Calculated properties

| crystal | symmetry | case | theory | result |
|---|---|---|---|---|
| BaV2F12 | P1 | sheet, 1 layer | HSE06+D3(BJ) | ionization potential 11.61 eV |
| TaW2Mo | Immm | (010) surface, 4.5 Å film | EAM (force field) | surface energy σ 2.33 J/m2 |